- Fe6PdPt [P4/mmm]: HSE06 (remark: doubtful: it includes the strain energy of another functional's geometry) enthalpy of mixing ΔH_mix from the Pm-3m end members Fe3Pt and Fe3Pd -26.01 meV/atom